DFT results

With HSE06, we obtain for YOBr in P4/nmm a calculated direct band gap of 5.64 eV.
With PBE, we obtain for rhombohedral K<sub>2</sub>ICl<sub>3</sub> in R-3m a net spin moment of 0.00 μB/atom.